Simulation summary

B32 lithium aluminide, pressure: 20 GPa by PBEsol => average band velocity magnitude at E_F 5.041 10⁵ m/s, free-carrier plasma energy averaged over all directions 2.930 eV, orientation-averaged ρλ product 30.54 10⁻¹⁶ Ω m²